Simulation summary

crystal, symmetry, system, functional, "distance from Pd to its nearest atom (at the core, charge 0) [Å]", "Löwdin charge of Pd (at the core, charge 0) [e]", distance of its best site from the core's centre (charge 0) [Å], excess Voronoi volume of its best site in the clean core (charge 0) [%]
Si, Fd-3m, "interstitial Pd at the Frank partial of interstitial type, Burgers vector 1/3⟨111⟩, line along ⟨110⟩, fault plane (111), core structure: 5/7 ring, with every atom fourfold, one defect per 15.4 Å of line", r2SCAN, 2.30, 0.36, 1.8, 1.4